{"formula": "TiN", "sg": "Fm-3m", "case": "ordered alloy with Mo on 1 of 8 Ti sites, neutral Ti7MoN8 cell of symmetry Fm-3m", "xc": "PBEsol", "average lattice constant a (per host unit cell) [angstrom]": 4.213}
{"formula": "Ru", "sg": "P63/mmc", "case": "ordered alloy formed by replacing 1 out of every 16 Ru atoms with Cu, Ru15Cu (P-6m2), uncharged cell", "xc": "r²SCAN", "average lattice constant a (per host unit cell) [angstrom]": 2.699, "average lattice parameter c referred to the host unit cell [angstrom]": 4.252}
{"formula": "W", "sg": "Im-3m", "case": "ordered alloy formed by replacing 1 out of every 16 W atoms with Ta, W15Ta (Pm-3m), neutral cell", "xc": "r²SCAN", "average lattice constant a (per host unit cell) [angstrom]": 3.174}
{"formula": "InP", "sg": "F-43m", "case": "ordered alloy formed by replacing 1 out of every 8 In atoms with B, In7BP8 (F-43m), uncharged cell", "xc": "PBEsol", "average lattice constant a (per host unit cell) [angstrom]": 5.716}
{"formula": "Cu", "sg": "Fm-3m", "case": "ordered alloy formed by replacing 1 out of every 16 Cu atoms with Cr, Cu15Cr cell with Im-3m symmetry, no net charge", "xc": "PBEsol", "average lattice constant a (per host unit cell) [angstrom]": 3.582}
{"formula": "Ge", "sg": "Fd-3m", "case": "ordered alloy formed by replacing 1 out of every 16 Ge atoms with Zn, Ge15Zn (F-43m), uncharged cell", "xc": "RPBE", "average lattice constant a (per host unit cell) [angstrom]": 5.819}
{"formula": "GaAs", "sg": "F-43m", "case": "ordered alloy formed by replacing 1 out of every 8 Ga atoms with Sn, Ga7SnAs8 (F-43m), uncharged cell", "xc": "PBEsol", "average lattice constant a (per host unit cell) [angstrom]": 5.750}